First-principles data

Within DFT (PBEsol), tetragonal CaMgP₄Si₂ [I4̄, no. 82] (remark: doubtful: the cell and its end members may not have kept one structure) is found to have a formation energy referenced to the I4̄2d phases of MgSiP₂ and CaSiP₂ of 41.24 meV atom⁻¹.